Simulation summary

cubic FeNi₇ in Fm3̄m, Ga interstitial defect by DFT-r2SCAN (remark: with one Fe atom pushed out of its site) -> volume occupied by a single inserted Ga atom 21.8 Å^3
monoclinic La₁₅Ni₈O₃₂ in Cm, Ga interstitial defect by DFT-r2SCAN -> volume occupied by a single inserted Ga atom 21.4 Å^3, difference in total cell magnetic moment (with minus without one interstitial Ga atom) 3 μB